formula	space group	system	functional	remark	result
amorphous InGaZnO4 of low density (4.75 g/cm³)	-	Zn atom (bonded to 4 O; 2.46 Å from the defect) at interstitial H (charge -1; as a hydroxyl; nearest metals Zn at 2.4 Å, Zn at 2.4 Å, Zn at 2.5 Å, Zn at 2.5 Å and Ga at 2.6 Å)	r²SCAN	such values missed their lab check; a learned potential made the glass; it may ionize in a larger cell; metals trap two of the electrons, and in HSE06 such forms are almost never as stable as charge +1	quadrupole coupling C_Q of ⁶⁷Zn -24.7 MHz; field-gradient asymmetry η 0.88
2H-MoSe2	P63/mmc	Ru on Mo's site	DD-RSH-CAM	-	emission width at 300 K (electron capture at charge +1) 0.23 eV